First-principles data

Within PBEsol, tetragonal Li2GeWO6 (space group P4/m) is found to have a volume of 10.1 Å³/atom.

Within PBEsol, monoclinic GaAl2N3 (space group Cm) is found to have a mean electron mass of 0.27 m_e.

Within PBEsol, Na3BS3 (space group C2/c) (+3% shear strain between [001] and [010]) is found to have a lowest optical phonon at the zone centre (negative if imaginary) of 30.21 cm⁻¹, a mean electronic relative permittivity of 3.811 and a long-wavelength refractive index (mean over directions) of 1.952.

Within HSE06@PBE, a 2D slab of SnO2 is found to have a calculated smallest direct gap of 4.948 eV.

Co2Ti4Si2Ge3 (space group Ibam) was studied in PBE, where its energy of formation equals -0.56 eV/atom.

monoclinic ScAl3O6 (space group Pm) (keeping the GaAl3O6 lattice) was studied in PBEsol, where its mean electron mass equals 0.52 m_e.

Within r2SCAN, Rb2K4Co2O5 (space group P42/mnm) is found to have a net moment of 0.00 μB/atom.

Within r2SCAN, monoclinic ordered Cd0.375Zn0.625O (space group Pm) (remark: doubtful: it includes the strain energy of another functional's geometry) is found to have an energy of formation of -1.45 eV/atom.